Calculated properties

HSE06 hybrid DFT predicts that VCu in Pmma has a DOS within ~0.2 eV of EF of 0.511 states/eV per atom and a mean Fermi velocity ⟨vF⟩ of 3.863 10⁵ m/s.